Au3NbTe2Se2 (Cmm2)
functional: r2SCAN+rVV10
mean Bader effective charge QB of Au: -0.25 e
mean Bader effective charge QB of Nb: 1.49 e
mean Bader effective charge QB of Te: 0.01 e
mean Bader effective charge QB of Se: -0.39 e

CsMoBr6 (C2/c)
functional: r2SCAN+U+rVV10
bandgap pressure coefficient αP: -147 meV/GPa
theoretical ∂Eg/∂(ln V): 2.27 eV
theoretical volume deformation potential of the minimum direct band gap: 2.04 eV
logarithmic volume derivative of the magnetic moment: -1.09
B: 15.4 GPa

Cs2YZn3F12 (R-3m)
functional: r2SCAN
ε2^inter(3 eV): 0.10
ε2^inter(5 eV): 0.02

Ni2W(CN)8 (I4/mcm)
functional: r2SCAN
heat of formation: 0.34 eV atom⁻¹